When NaLi2O3 (R32) is calculated with AM05 (remark: doubtful: it includes the strain energy of another functional's geometry), the alloy formation enthalpy from the P-6m2 parent compounds LiO and NaO is 104.0 meV atom⁻¹.
We ran OFR2 on NaLiO2 (P-6m2) (remark: doubtful: the cell and its end members may not have kept one structure) and found that its alloy formation enthalpy from the P-6m2 parent compounds LiO and NaO is 178.8 meV atom⁻¹.